1. hafnium orthosilicate (I41/amd), P diffusing interstitially, path: the lowest for long-range travel along one line, charge -1: GGA-PBEsol (remark: not checked against measurements) migration barrier 0.85 eV, migration volume (positive if pressure raises the barrier) -1.2 Å³, slope of the migration barrier with tensile biaxial strain in the (001) plane -33 meV/%, slope of the migration barrier with tensile strain under uniaxial stress along [100] (minimum over orientations) -49 meV/%, slope of the migration barrier with tensile strain under uniaxial stress along [100] (maximum over orientations) 18 meV/%
2. isolated slab with 6 metal-atom layers built from bulk P21/c HfO2 in the (001) orientation, 2×1 cell, bare, doped with 1 Al for Hf and 1 interstitial H per 53 Å² cell, dopants in the outermost cation layer: one-shot HSE06 on r2SCAN+rVV10 orbitals and geometries (remark: the same calculation in r2SCAN+rVV10 missed its lab check) segregation energy from the film's middle (negative if favorable) -2.358 eV per Al
3. L12 Al3Lu(111) under a thin melt-quenched Al2O3 layer, layer of 50 atoms per nm², mean of 2 samples, 120 Å² surface cell: r²SCAN (remark: a learned potential made the layer) mean Al-Al bond length between added atoms and the substrate 2.75 Å, mean Al-O bond length between added atoms and the substrate 1.89 Å, mean Lu-Al bond length between added atoms and the substrate 3.09 Å, mean Lu-O bond length between added atoms and the substrate 2.23 Å
4. the reaction Al(CH3CH(CH2)CH3)(acac)* → Al(CH3CH(CH2)CH3)* + acac* on Al/Ir-terminated IrAl(110), acac: acetylacetonate: rev-vdW-DF2 (remark: this method missed its lab check; the saddle has no imaginary mode on a rigid slab; the surface itself rearranges) activation barrier from the adsorbed reactant 1.38 eV